Computed values

r²SCAN predicts that Li4CrU3S8 (C2/m) has a n(Cr 3d) per atom summed over filled states of 4.7, an occupied Cr 3d band center relative to the Fermi level of -2.27 eV, a n(U 6d) per atom summed over filled states of 2.3, a n(U 5f) per atom summed over filled states of 3.0, an occupied U 5f band center relative to the Fermi level of -0.96 eV and a n(S 3p) per atom summed over filled states of 4.7.
r²SCAN gives Ba2GdO3Br (P4/nmm) a n(O 2p) per atom summed over filled states of 5.1, a VBM-referenced center of mass of the occupied O 2p partial DOS of -1.30 eV, a n(Br 4p) per atom summed over filled states of 5.7 and a VBM-referenced center of mass of the occupied Br 4p partial DOS of -2.23 eV.
r²SCAN gives LaCu3In2 (Cmmm) a n(La 5d) per atom summed over filled states of 2.3, an occupied La 5d band center relative to the Fermi level of -2.05 eV, a n(La 4f) per atom summed over filled states of 0.1, an occupied La 4f band center relative to the Fermi level of -1.61 eV, a n(Cu 3d) per atom summed over filled states of 9.7 and an occupied Cu 3d band center relative to the Fermi level of -2.99 eV.
r²SCAN predicts that Ti4CBi2 (I4/mmm) has a n(Bi 6p) per atom summed over filled states of 3.8 and an occupied Bi 6p band center relative to the Fermi level of -3.47 eV.
r²SCAN gives LiPb2RhO6 (P2_1/c) a n(Pb 6s) per atom summed over filled states of 1.2, a VBM-referenced center of mass of the occupied Pb 6s partial DOS of -7.33 eV, a n(Pb 6p) per atom summed over filled states of 0.9, a VBM-referenced center of mass of the occupied Pb 6p partial DOS of -4.53 eV, a n(Rh 4d) per atom summed over filled states of 7.0 and a VBM-referenced center of mass of the occupied Rh 4d partial DOS of -2.86 eV.
r²SCAN predicts that Rh3SnB (I4/mcm) has a n(B 2p) per atom summed over filled states of 2.3 and an occupied B 2p band center relative to the Fermi level of -4.88 eV.
r²SCAN predicts that MgPdGa4 (Cmcm) has a n(Pd 4d) per atom summed over filled states of 9.3, an occupied Pd 4d band center relative to the Fermi level of -4.15 eV, a n(Ga 4s) per atom summed over filled states of 1.2, an occupied Ga 4s band center relative to the Fermi level of -6.35 eV, a n(Ga 4p) per atom summed over filled states of 2.2 and an occupied Ga 4p band center relative to the Fermi level of -3.77 eV.
r2SCAN+rVV10 predicts that C5H3N3O2 (P2_1/c) has a n(N 2p) per atom summed over filled states of 3.5 and a VBM-referenced center of mass of the occupied N 2p partial DOS of -4.67 eV.
r²SCAN predicts that YB3O6 (Ibam) has a n(Y 4d) per atom summed over filled states of 1.0, a VBM-referenced center of mass of the occupied Y 4d partial DOS of -3.28 eV, a n(B 2p) per atom summed over filled states of 1.1, a VBM-referenced center of mass of the occupied B 2p partial DOS of -5.56 eV, a n(O 2p) per atom summed over filled states of 4.9 and a VBM-referenced center of mass of the occupied O 2p partial DOS of -3.29 eV.
r2SCAN+U gives BaCu(PO4)Cl (P2_12_12_1) a n(O 2p) per atom summed over filled states of 5.1, a VBM-referenced center of mass of the occupied O 2p partial DOS of -3.25 eV, a n(Cl 3p) per atom summed over filled states of 5.8 and a VBM-referenced center of mass of the occupied Cl 3p partial DOS of -0.89 eV.
r2SCAN+rVV10 gives LaY4Te5 (Immm) a n(Te 5p) per atom summed over filled states of 4.5 and an occupied Te 5p band center relative to the Fermi level of -4.55 eV.
r²SCAN predicts that ScTiNi4 (F-43m) has a n(Sc 3d) per atom summed over filled states of 2.0, an occupied Sc 3d band center relative to the Fermi level of -2.45 eV, a n(Ti 3d) per atom summed over filled states of 2.9, an occupied Ti 3d band center relative to the Fermi level of -2.15 eV, a n(Ni 3d) per atom summed over filled states of 8.8 and an occupied Ni 3d band center relative to the Fermi level of -2.30 eV.
r2SCAN+rVV10 gives C13H12N4O2 (P2_1/m) a n(N 2p) per atom summed over filled states of 3.4 and a VBM-referenced center of mass of the occupied N 2p partial DOS of -5.02 eV.
r2SCAN+rVV10 gives KTc2O2F9 (P2/c) a n(F 2p) per atom summed over filled states of 5.5 and a VBM-referenced center of mass of the occupied F 2p partial DOS of -3.90 eV.
r2SCAN+rVV10 gives Cs2RbBiCl6 (P2_1/c) a n(Cs 5p) per atom summed over filled states of 6.0, a VBM-referenced center of mass of the occupied Cs 5p partial DOS of -6.37 eV, a n(Rb 4p) per atom summed over filled states of 6.0, a VBM-referenced center of mass of the occupied Rb 4p partial DOS of -8.82 eV, a n(Bi 6s) per atom summed over filled states of 2.0 and a VBM-referenced center of mass of the occupied Bi 6s partial DOS of -8.58 eV.
r²SCAN gives CaMg9Au2 (I4_1/amd) a n(Au 5d) per atom summed over filled states of 9.8 and an occupied Au 5d band center relative to the Fermi level of -5.03 eV.